{"compound": "bare Cu(111)", "system": "C atom (in C5H5; bonded to H and 2 C, and to Cu of the surface; one of 5 alike) of reacted LaCp3 (split into C10H10La (on Cu) and C5H5 (on Cu)), coverage 1.14 per nm²", "method": "RPBE ΔSCF on r²SCAN+rVV10 geometries", "remark": "its lab check passed, but had no case like this; other products may be lower", "C 1s BE (vs. E_F, one-point calibration to experiment) [eV]": 284.26}
{"compound": "BP (F-43m) at 3.12% Sn occupancy of the B site (1.3×10²¹ Sn atoms per cm³)", "system": "neutral dopants in a periodic supercell, undoped r2SCAN lattice parameters, without SOC", "method": "HSE06 on r²SCAN geometries", "remark": "not checked against measurements", "Fermi level position with respect to the conduction band edge (E_F − E_c) [eV]": 0.275}
{"compound": "self-trapped holes (a peroxide at charge +2) in amorphous In-Zn oxide (In:Zn = 5:1)", "system": "on atoms within a few Å of an O site at the top of the valence band, originally bonded to In at 2.16 Å, In at 2.16 Å, In at 2.25 Å, In at 2.49 Å", "method": "r²SCAN", "remark": "a learned potential made the glass; not checked against measurements, and a related check on crystals missed; a single hole may be bound too weakly; one site in one model", "E_CBM - E(+/2+) [eV]": 0.93, "E(+/2+) - E_VBM [eV]": 0.10}
{"compound": "Ir(111) with no preadsorbed species", "system": "band of the antisymmetric deformation of CH3 bonded to Ir (mixed with the umbrella of CH3 bonded to N; antisymmetric deformation of CH3 bonded to Si; 2 modes per cell) at the reacting site after the step SiMe3* → SiMe2* + Me* (earlier: SiMe3(NMe2) dissociates at its bond to NMe2), 1.0 nm² supercell", "method": "GGA-PBEsol", "remark": "not checked against measurements; the product may have lower forms", "infrared intensity I_⊥ (per cell, field perpendicular to the surface plane) [km/mol]": 1.5}